DFT results

Crystal; Space group; Method; Remark; Bulk over shear modulus; Longitudinal sound speed [km/s]; Transverse sound speed [km/s]; Mean sound speed [km/s]; Debye temperature [K]; Minimum lattice thermal conductivity [W/(m K)]
MgCu₈In₃; No. 156; DFT-r2SCAN; metallic, and in good metals electrons carry most of the heat; 2.52; 4.59; 2.34; 2.62; 321; 0.87
Sc6Ni5; Immm; DFT-r2SCAN; metallic, and in good metals electrons carry most of the heat; 2.47; 5.48; 2.81; 3.15; 366; 0.94
Co3V(PO4)4; Pm; r²SCAN+U; -; 1.24; 6.08; 3.79; 4.18; 555; 1.5
Mn₅GaS₈; No. 216; DFT-r2SCAN; metallic, and in good metals electrons carry most of the heat; 4.00; 5.16; 2.23; 2.52; 282; 0.76
NbVSi₄; No. 3; DFT-r2SCAN; metallic, and in good metals electrons carry most of the heat; 1.20; 8.62; 5.41; 5.96; 743; 1.9
RhPtAu₂; No. 99; DFT-r2SCAN; metallic, and in good metals electrons carry most of the heat; 3.83; 3.81; 1.68; 1.89; 223; 0.63
Tl₂Co(H₂P₂O₇)₂·2H₂O; No. 2; r²SCAN+U; -; 2.08; 3.19; 1.72; 1.92; 250; 0.71
KInBr₃; No. 147; r²SCAN+rVV10; -; 2.22; 2.64; 1.40; 1.56; 145; 0.29
Mn₆O₅F₇; No. 5; r²SCAN+U; -; 2.72; 6.67; 3.31; 3.72; 493; 1.5
MgIrIn₄; No. 140; DFT-r2SCAN; metallic, and in good metals electrons carry most of the heat; 2.95; 3.62; 1.75; 1.97; 210; 0.51
ordered TiTa₀.₅Nb₀.₅; No. 216; DFT-r2SCAN; metallic, and in good metals electrons carry most of the heat; 4.91; 4.57; 1.83; 2.07; 237; 0.67
BaCu₂Ga; No. 194; DFT-r2SCAN; metallic, and in good metals electrons carry most of the heat; 2.55; 3.71; 1.88; 2.11; 223; 0.52